Simulation summary

When ZnPtTeO6 (P42nm) (temperature: 300) is calculated with Boltzmann equation in PET-MAD, on a structure that the potential relaxed and DFT didn't, the coherence (tunnelling) conductivity normalised to total κ$_{L}$ at 300 K (BTE, MLIP force constants) is 4.69 %, the τ$_{4ph}$⁻¹/τ$_{tot}$⁻¹ for heat-carrying phonons at T = 300 K (machine-learned potential, Boltzmann equation) is 11.0 %, the mean free path above which phonons carry half of the heat at 300 K (Boltzmann transport, machine-learned potential) is 39.9 nm, the phonon thermal conductivity along a at 300 K from the BTE with MLIP force constants is 10.86 W m-1 K-1, the κ$_{L}$ along b at 300 K (BTE, MLIP) is 10.86 W m-1 K-1 and the c-axis lattice thermal conductivity at 300 K from the Boltzmann transport equation with a machine-learned potential is 13.26 W m-1 K-1. We ran Boltzmann equation in PET-MAD, on a structure that the potential relaxed and DFT didn't on BeZnS$_{2}$ (R3m, rhombohedral) (temperature: 300) and found that its coherence (tunnelling) conductivity normalised to total κ$_{L}$ at 300 K (BTE, MLIP force constants) is 1.00 %, its τ$_{4ph}$⁻¹/τ$_{tot}$⁻¹ for heat-carrying phonons at T = 300 K (machine-learned potential, Boltzmann equation) is 7.0 %, its mean free path above which phonons carry half of the heat at 300 K (Boltzmann transport, machine-learned potential) is 148.5 nm, its phonon thermal conductivity along a at 300 K from the BTE with MLIP force constants is 30.66 W m-1 K-1, its κ$_{L}$ along b at 300 K (BTE, MLIP) is 30.66 W m-1 K-1 and its c-axis lattice thermal conductivity at 300 K from the Boltzmann transport equation with a machine-learned potential is 25.47 W m-1 K-1. We ran Boltzmann equation in PET-MAD, on a structure that the potential relaxed and DFT didn't on NaCs$_{2}$As$_{3}$O$_{9}$ (P2$_{1}$3, cubic) (temperature: 300) and found that its coherence (tunnelling) conductivity normalised to total κ$_{L}$ at 300 K (BTE, MLIP force constants) is 55.00 %, its τ$_{4ph}$⁻¹/τ$_{tot}$⁻¹ for heat-carrying phonons at T = 300 K (machine-learned potential, Boltzmann equation) is 12.0 %, its mean free path above which phonons carry half of the heat at 300 K (Boltzmann transport, machine-learned potential) is 18.6 nm, its phonon thermal conductivity along a at 300 K from the BTE with MLIP force constants is 0.39 W m-1 K-1, its κ$_{L}$ along b at 300 K (BTE, MLIP) is 0.39 W m-1 K-1 and its c-axis lattice thermal conductivity at 300 K from the Boltzmann transport equation with a machine-learned potential is 0.39 W m-1 K-1. When InAgTi (F$\bar{4}$3m, cubic) (temperature: 300) is calculated with Boltzmann equation in PET-MAD, on a structure that the potential relaxed and DFT didn't, the coherence (tunnelling) conductivity normalised to total κ$_{L}$ at 300 K (BTE, MLIP force constants) is 2.00 %, the τ$_{4ph}$⁻¹/τ$_{tot}$⁻¹ for heat-carrying phonons at T = 300 K (machine-learned potential, Boltzmann equation) is 15.0 %, the mean free path above which phonons carry half of the heat at 300 K (Boltzmann transport, machine-learned potential) is 74.7 nm, the phonon thermal conductivity along a at 300 K from the BTE with MLIP force constants is 6.08 W m-1 K-1, the κ$_{L}$ along b at 300 K (BTE, MLIP) is 6.08 W m-1 K-1 and the c-axis lattice thermal conductivity at 300 K from the Boltzmann transport equation with a machine-learned potential is 6.08 W m-1 K-1.